{"compound": "rock-salt HfN", "space_group": "Fm-3m", "system": "(001) surface, 11.3 Å film", "expt.": "HfN (Fm-3m): work function 3.7 eV", "method": "optB88-vdW", "work function [eV]": 2.38}
{"compound": "hexagonal gallium(II) sulfide", "expt.": "smallest direct gap 2.83 eV (single crystal, 298 K, peak position, possibly excitonic, reflection peak)", "method": "PBEsol+D3", "calculated smallest direct gap [eV]": 1.569}
{"compound": "ordered Zr0.25Hf0.75O2", "space_group": "P2/m", "system": "Cl_{O} (site 3 of 4), 1 in 16", "method": "SevenNet-l3i5 (machine-learned potential)", "substitutional energy [eV]": 3.91}
{"compound": "alpha-mercury sulfide (10-10) surface", "system": "8.3 Å film", "method": "DFT (LDA)", "remark": "doubtful: it includes the strain energy of another functional's geometry", "surface energy per unit area [J m⁻²]": 0.75}
{"compound": "LaCuSb2", "space_group": "P4/nmm", "system": "neutral Vac_{La}, 32-atom cell", "method": "DFT (r2SCAN)", "electronic DOS in a window of about ±0.4 eV centered on the Fermi energy [states/eV per atom]": 0.343}
{"compound": "β-Si3N4", "space_group": "P63/m", "system": "neutral Si vacancy, 42-atom cell, Si-rich", "method": "SevenNet-l3i5 (machine-learned potential)", "formation energy [eV]": 11.08}
{"compound": "NaCl-type indium arsenide (001) surface", "system": "14.4 Å film", "expt.": "InAs (phase not stated): work function 4.5 eV (2e+17 carriers per cm³, 4 K, electron field emission)", "method": "PBE+D3(BJ)", "work function [eV]": 4.59}
{"compound": "molybdenum mononitride (110) surface", "space_group": "I4/mmm", "system": "4.0 Å film", "method": "PET-OMat-S (machine-learned potential)", "surface energy per unit area [J m⁻²]": 1.54}